DFT results

r2SCAN+D3(BJ)-ATM run on CsCl-type PdCa in Pm3̄m finished: heat of formation = -0.68 eV atom⁻¹
rev-vdW-DF2 run on Ru₃TaGe₂ in P4/mmm finished: near-Fermi-level density of states (DOS, window half-width ≈ 0.2 eV) = 0.576 states/eV per atom
r²SCAN run on RbSbS₂ in P1̄, neutral antimony self-interstitial, 32-atom supercell finished: maximum host-atom displacement = 1.225 Å
HSE run on AlInSc₆N₈ in Cm, neutral scandium vacancy (site 5 of 6), 32-atom supercell, elemental reference states (remark: doubtful: it includes the strain energy of another functional's geometry) finished: defect formation enthalpy ΔH_f = 11.49 eV
r²SCAN run on Ni₂IrTiGe₂ in P4mm finished: a-axis length = 3.636 Å, c-axis length = 6.136 Å, D_calc = 10.29 g/cm³, nearest-neighbor distance averaged over all atoms = 2.405 Å, Ti–neighbour distance averaged over the 9 closest atoms = 2.681 Å
r²SCAN run on cubic Laves phase Al₂Sc, scandium-site hafnium, on 1 of 8 sublattice sites finished: a-axis length = 7.536 Å, avg. dopant–NN distance (16 neighbors) = 3.142 Å, change in average atomic volume = -0.772 %
r²SCAN run on AlZnAu₂La in F222 finished: a-axis length = 6.085 Å, D_calc = 9.895 g/cm³, nearest-neighbor distance averaged over all atoms = 2.740 Å, Al–neighbour distance averaged over the 4 closest atoms = 2.589 Å
HSE run on Ir₅MnMg₂B₂ in P4/mbm, iridium-site ruthenium (4-fold site), on 1 of 20 sublattice sites (remark: not the ground state) finished: substitution energy E_sub = 0.54 eV
HSE run on AgAuK₂O₄ in Pm finished: theoretical largest eigenvalue gap in the neighborhood of the Fermi level = 2.376 eV, theoretical HOMO-LUMO gap = 2.376 eV
PBEsol+SOC run on cinnabar (HgS) in P3221, Re substituting for Hg, 1 in 12 (remark: doubtful: the moment doesn't fit the electron count, so bands are partly filled on this k-mesh) finished: net spin magnetisation per cell = 0.787 μB, largest atomic spin magnetic moment = 0.575 μB, largest magnitude of the atomic orbital moment μ_L = 0.013 μB
GGA-PBEsol run on AlCo₂Zr₂(010) in Immm, d_slab = 10.4 Å finished: E_vac − E_F = 4.31 eV
GGA-PBEsol run on K2SeSO8 in P1 finished: volume per atom = 16.6 Å3/atom
TM run on RhCu2Al3 in P4/mmm, (101) surface, 11.4 Å film finished: near-Fermi-level density of states (DOS, window half-width ≈ 0.2 eV) = 0.318 states/eV per atom
DFT-LDA run on MgMo3S4 in P-1, Sb substituting for S (site 3 of 4), 1 in 16 finished: theoretical largest eigenvalue gap in the neighborhood of the Fermi level = 0.900 eV, theoretical HOMO-LUMO gap = 0.000 eV
PET-OMAD-S (machine-learned potential) run on Pd₂LuSi₂ in I4/mmm, neutral palladium self-interstitial, 25-atom supercell, elemental reference states finished: defect formation enthalpy ΔH_f = 1.06 eV
r²SCAN run on Al₂InSc₃N₆ in Pmmm, aluminum-site germanium, on 1 of 8 sublattice sites (remark: doubtful) finished: net spin magnetisation per cell = 0.333 μB, largest atomic spin magnetic moment = 0.070 μB
GGA-PBEsol run on Ni₅Mo in F4̄3m, molybdenum-site niobium, on 1 of 4 sublattice sites finished: near-Fermi-level density of states (DOS, window half-width ≈ 0.4 eV) = 0.933 states/eV per atom
GGA-PBEsol run on Ge₆TeSe₂S₃ in P1 finished: S–neighbour distance averaged over the 6 closest atoms = 2.761 Å
rVV10 run on MoSnS₂Se₂ in P1, sulfur-site antimony (site 1 of 4), on 1 of 12 sublattice sites finished: substitution energy E_sub = 0.07 eV
r²SCAN run on SrO₃(100) in Aea2, d_slab = 14.7 Å finished: valence band maximum below the vacuum level = 4.31 eV
r²SCAN run on Mg14GaSn in Amm2, neutral Mg vacancy (site 7 of 7), 32-atom cell finished: avg. 1NN radial relaxation around the defect (+ outward, − inward) = -0.041 Å, maximum host-atom displacement = 0.215 Å
rSCAN run on SnSeS, 2D sheet finished: conduction band minimum below the vacuum level = 5.35 eV
r2SCAN+D3(BJ) run on Sn₂TiZrSe₈ in P3m1, tin-site bismuth (site 2 of 2), on 1 of 6 sublattice sites finished: substitution energy E_sub = 1.09 eV
DFT-LDA run on MoKCs₂Br₃Cl₃ in Fmm2 finished: net magnetization = 0.30 Bohr magnetons per atom
SevenNet-0 (machine-learned potential) run on CoIr₂Mo(100) in I4/mmm, d_slab = 5.7 Å finished: E_surf = 2.71 J/m^2
HISS run on Ta₃C₂ in R3̄m finished: near-Fermi-level density of states (DOS, window half-width ≈ 0.4 eV) = 0.244 states/eV per atom
rVV10 run on PdNi2Sn in P4/mmm (remark: doubtful: it includes the strain energy of another functional's geometry) finished: heat of formation = -0.19 eV atom⁻¹
PET-MAD-S 1.6 (machine-learned potential) run on Zn₃Al₃Y₄ in Amm2 finished: transverse wave speed c_T in a polycrystalline solid = 2.930 km/s, Debye temperature Θ_D from the average sound velocity = 345.0 K
r²SCAN run on PtLaMg₂ in Cmcm finished: near-Fermi-level density of states (DOS, window half-width ≈ 0.2 eV) = 0.518 states/eV per atom
GGA-PBEsol run on La2Au3GaAl4 in P-4m2, neutral La vacancy, 30-atom cell finished: near-Fermi-level density of states (DOS, window half-width ≈ 0.4 eV) = 0.470 states/eV per atom
r2SCAN+D4 run on Cu₂AgO₄ in C2/c, oxygen-site nitrogen, on 1 of 16 sublattice sites finished: near-Fermi-level density of states (DOS, window half-width ≈ 0.4 eV) = 0.343 states/eV per atom
r2SCAN+rVV10 run on tin disulfide in Fd3̄m, tin-site iron, 25% Fe doping (remark: doubtful: the run may have ended in a false, metastable or unconverged electronic or spin state) finished: theoretical largest eigenvalue gap in the neighborhood of the Fermi level = 0.218 eV, theoretical HOMO-LUMO gap = 0.000 eV [lab value: SnS2 (P-3m1): band gap 2.1 eV (n-type)]